## bare Ru(0001) slab, butylamine adsorbed, slab cell with a surface area of 1.01 nm²
transition-state theory on optB88-vdW//r2SCAN+rVV10 results
remark: not checked against measurements
Arrhenius activation energy of molecular desorption (250 °C): 1.58 eV
log10 of the rate constant of molecular desorption in s⁻¹ (150 °C): -0.7
log10 of the rate constant of molecular desorption in s⁻¹ (250 °C): 2.9
log10 of the rate constant of molecular desorption in s⁻¹ (350 °C): 5.3
log10 of the rate constant of molecular desorption in s⁻¹ (450 °C): 7.1

## clean C54-TiSi₂(001), HfCl4 adsorbed, slab cell with a surface area of 1.57 nm²
transition-state theory on r2SCAN+rVV10 results
remark: not checked against measurements; the slab has a lower form
Arrhenius activation energy of molecular desorption (250 °C): 3.40 eV
log10 of the prefactor of molecular desorption in s⁻¹ (250 °C): 18.0
log10 of the rate constant of molecular desorption in s⁻¹ (150 °C): -22.5
log10 of the rate constant of molecular desorption in s⁻¹ (250 °C): -14.7
log10 of the rate constant of molecular desorption in s⁻¹ (350 °C): -9.5
log10 of the rate constant of molecular desorption in s⁻¹ (450 °C): -5.7